First-principles data

RPBE//rev-vdW-DF2 gives an adlayer of TaCp on Al-terminated Al3Ta(110) (1.86 nm² cell) (remark: not checked against measurements; the program warned about an electronic state) an average formation energy per adsorbate with respect to solid Ta, CH₄ gas and H₂ gas, 3.8 adsorbates/nm² of 6.47 eV. r²SCAN+rVV10//rev-vdW-DF2 predicts that atomic chlorine adsorbed as a layer on W(110) (1.14 nm² cell) has an average formation energy per adsorbed species at 0.9 per square nanometre, relative to Cl₂ in the gas phase of -3.14 eV, an average formation energy per adsorbed species at 3.5 per square nanometre, relative to Cl₂ in the gas phase of -3.16 eV, an average formation energy per adsorbed species at 5.3 per square nanometre, relative to Cl₂ in the gas phase of -3.10 eV, an average formation energy per adsorbed species at 7.0 per square nanometre, relative to Cl₂ in the gas phase of -2.94 eV, an average formation energy per adsorbed species at 8.8 per square nanometre, relative to Cl₂ in the gas phase of -2.83 eV and an average formation energy per adsorbed species at 10.5 per square nanometre, relative to Cl₂ in the gas phase of -2.69 eV. rev-vdW-DF2 gives O overlayer of adatoms on Si-terminated NiSi₂(111) (1.15 nm² cell) (remark: not checked against measurements; the surface itself rearranges; at best metastable in rev-vdW-DF2; may be far too high, as forms that rebuild the surface were set aside) an average formation energy per adsorbed species at 11.3 per square nanometre, relative to O₂ in the gas phase of -3.05 eV and an average formation energy per adsorbed species at 13.0 per square nanometre, relative to O₂ in the gas phase of -2.60 eV. optB88-vdW//rev-vdW-DF2 gives SiCl adlayer on Si-terminated Mo₅Si₃(110) (1.01 nm² cell) (remark: not checked against measurements) a coverage-dependent average formation energy per adsorbate, θ = 8.0 nm⁻², relative to SiH₄, HCl and H₂ in the gas phase of -1.25 eV and a coverage-dependent average formation energy per adsorbate, θ = 9.0 nm⁻², relative to SiH₄, HCl and H₂ in the gas phase of -1.11 eV.